Calculated properties

| Compound | Space group | System | Method | Remark | Result |
|---|---|---|---|---|---|
| an extra Cu atom in amorphous SiO2 of low density | - | charge 0, mean over cells | PBEsol on r²SCAN geometries | not checked against measurements; the glass is a bond-switching model | ΔE‡ for 10 Å migration from the lowest-energy site 0.54 eV |
| F on O's site in amorphous In-Ga-Zn oxide (In:Ga:Zn = 2:1:1) | - | at an O site originally bonded to Ga at 1.86 Å, Ga at 1.90 Å, In at 2.05 Å | DFT (r2SCAN) | a learned potential made the glass; not checked against measurements; one site in one model; includes a lasting rearrangement of the glass | E_CBM - E(+1/-1) -0.44 eV |
| Cu2O(100) with 5.6 bridging OH per nm² (a model of copper's native oxide) | - | reaction Ru(chd)(CO)3 → C9H7O3Ru* + H* (by C-H scission; Ru(chd)(CO)3 = tricarbonyl(1,3-cyclohexadiene)ruthenium), 1.43 nm² cell | rev-vdW-DF2//r²SCAN+rVV10 | not checked against measurements | energy of the adsorbed products relative to the separated reactants, with surface annealing -0.13 eV |
| Mg2Cu | Fddd | with a the shortest axis and c the longest | RPBE | not checked against measurements | Fermi surface area (both spin channels included) 22.9 Å⁻²; average Fermi velocity 9.32 ×10⁵ m/s; density of states at the Fermi level 0.310 states/(eV atom) |
| missing O atom with 2 F atoms added, near the boundary of amorphous SiO2 on amorphous InGaZnO4 | - | 1.3 Å into the a-InGaZnO4 from interface 1 | DFT (r2SCAN) | one site in one model; not checked against measurements | binding energy of 2 F relative to free atoms (positive = bound), in charge state 0 before and after 9.72 eV |
| Au | Fm-3m, cubic | Au-site Ir at the (111) ISF | RPBE on rescaled r²SCAN geometries (VASP) | not checked against measurements | E_seg at the site nearest the fault plane, negative for binding 0.083 eV; minimum segregation energy among sites near the fault, negative if attractive 0.006 eV |
| T-phase (P42/nmc) Hf0.5Zr0.5O2 (001) film with 2 layers of metal ions and vacuum on both sides | - | Miller indices referred to a 3.6 × 3.6 × 5.2 Å cell, alternating Hf and Zr planes, 2 O each replaced by 2 F per surface per 26 Å² cell | PBEsol on r²SCAN+rVV10 geometries | not checked against measurements; the film left that phase as it relaxed, and what it became depends on the search | slab excess energy over the bulk crystal and isolated HF and H2O at 0 K, divided by the combined area of both faces -1.265 J m⁻²; excess energy over the bulk monoclinic (P21/c) polymorph and free HF and H2O molecules at 0 K -905.0 meV per cation; unsigned vacuum potential jump ΔV_vac between opposite faces 0.00 eV |
| bare (100)-oriented silicon surface with asymmetric dimers in a primitive (2×2) pattern | - | Cl atom (in Cl3Hf; bonded to Hf; one of 3 alike) of the adsorbed product of the step HfCl4 → HfCl3* + Cl*, adsorbed at an areal density of 0.85/nm² | r²SCAN ΔSCF on r²SCAN+rVV10 geometries | its lab check passed, but had no case like this; the product may have lower forms | Cl 2p3/2 XPS binding energy referred to the vacuum level of the surface before adsorption and calibrated to a single measured peak 203.56 eV |
| AlNi | Pm-3m, cubic | sulfur trapped by the nickel vacancy, S with 8 Al and 6 Ni neighbors | DFT (r2SCAN) | - | S Bader charge -1.77 e; QTAIM atomic basin volume of S 19.7 Å³ |
| gaseous Ta(N(CH3)2)5 | - | - | ωB97X-D3(BJ) | - | μ_tot 0.64 D |
| Re3Ge7 | Cmcm | r2SCAN structure, axes a < b < c | r²SCAN+SOC + Boltzmann transport with a constant mean free path | not checked against measurements | orbital contribution to the transverse MR ratio (3-axis avg., B·λ = 100 T·nm) 3.2 %; orbital contribution to the transverse MR ratio (3-axis avg., B·λ = 1000 T·nm) 170 %; orbital Δρ/ρ (B ∥ I, three-axis average, Bℓ = 100 T nm) 0.14 %; orbital Δρ/ρ (B ∥ I, three-axis average, Bℓ = 1000 T nm) 2.5 % |
| clean Cu(111) compared with amorphous HfO2 with an OH density of 6.7 nm⁻² | - | initial uptake of dichlorobis(cyclopentadienyl)hafnium after the inhibitor bis(dimethylamino)dimethylsilane (100 Pa; a layer with a one-molecule gap in each cell wherever it stays), precursor pressure of 10 Pa | transition-state theory on rev-vdW-DF2//r²SCAN+rVV10 (no better than guessing on published processes) | this method missed its lab check on sticking probabilities; first steps on ideal surfaces, not a film's selectivity; one patch of a glass that a learned potential made; the limits are for a further step that takes 1 s or no time; this approach missed its lab check on selectivity; uptake on Cu(111) may be too high; uptake on HfO2 is rough | lower limit of log10 of the uptake-rate ratio Cu(111)/HfO2 at 150 °C -1.7; lower limit of log10 of the uptake-rate ratio Cu(111)/HfO2 at 250 °C -3.0; lower limit of log10 of the uptake-rate ratio Cu(111)/HfO2 at 350 °C -2.7; upper limit of log10(R_Cu(111)/R_HfO2) for uptake at 150 °C 5.2; upper limit of log10(R_Cu(111)/R_HfO2) for uptake at 250 °C 4.1; upper limit of log10(R_Cu(111)/R_HfO2) for uptake at 350 °C 3.3 |